With HSE, we obtain for Ca-doped tetragonal (P42/nmc) HfO2 with Ca on 3.12% of cation sites and compensating vacancies on 1.56% of O sites (stress-free, Hf31CaO63 SQS supercell, one configuration) (remark: the same calculation in r2SCAN+rVV10 missed its lab check; the tetragonal cell is distorted, and is tetragonal only on average; linear only in small fields; functionals disagree widely) a mean static dielectric constant at fixed strain of 32.0, a smallest eigenvalue of the static εr tensor at zero strain change of 19.1, a middle eigenvalue of the static dielectric tensor at fixed strain of 33.9 and a maximum principal value of the clamped static dielectric tensor (constant strain) of 42.9.
With r²SCAN, we obtain for Ir (Fm-3m) (in shear on (111) along [-1-12], other stresses relaxed) an energy increase ΔE relative to the unsheared crystal at 1.4% shear strain of 1.9 meV/atom, an energy increase ΔE relative to the unsheared crystal at 3.5% shear strain of 11.9 meV/atom, an energy increase ΔE relative to the unsheared crystal at 7% shear strain of 47.9 meV/atom, an energy increase ΔE relative to the unsheared crystal at 10.5% shear strain of 106.6 meV/atom and an energy increase ΔE relative to the unsheared crystal at 14% shear strain of 184.4 meV/atom.